{"formula": "chalcopyrite silver aluminium selenide", "sg": "I-42d, no. 122", "case": "conduction electrons", "xc": "HSE06 + spin-orbit coupling", "Seebeck coefficient at 900 K and a carrier concentration of 1e+18 cm⁻³ [uV/K]": -412, "Seebeck coefficient at 900 K and a carrier concentration of 1e+19 cm⁻³ [uV/K]": -221, "Seebeck coefficient at 900 K and a carrier concentration of 1e+20 cm⁻³ [uV/K]": -78}